Computed values

| compound | case | theory | remark | ETS (vs. free gas + empty glass) [eV] |
|---|---|---|---|---|
| glassy La₂O₃ | reaction La-O + NH3 → La-NH2 + H-O of one molecule with one La-O bond, mean of representative bonds, n = 3 | r²SCAN on r²SCAN+rVV10 geometries | barely checked against measurements; a learned potential made the glass; probably about 0.2 eV too low, to judge by coupled cluster on molecules; the search is unsure in glasses with a metal; at some sites the attacked bond doesn't fully break; at some sites a higher saddle may lie on the way; at some sites it includes a lasting rearrangement of the glass | 1.29 |